We ran TASK on a near-interface O vacancy in polar-face SiO2/4H-SiC interface model 3 (in a-SiO2 1.1 Å from interface 1, the Si-face 4H-SiC(0001)/a-SiO2 interface, site bound to 2 Si) (remark: one site in one model; one charge is only metastable; the same calculation in HSE06 missed its lab check) and found that its trap energy E_T − E_V for the 0/-1 transition, with E_V of 4H-SiC is 3.47 eV.